Task: estimate the r²SCAN result for Ag₃RhF₆ (C2/m).
Answer: formation energy -1.46 eV/atom

Task: estimate the r²SCAN result for KNa2GaO3 (Pnma).
Answer: strongest Raman line 654 cm-1, strongest Raman line percent of area 52, strongest Raman line efficiency 53 ×10⁻⁹ per cm per sr, total Raman efficiency 100 ×10⁻⁹ per cm per sr and mean electronic permittivity 2.82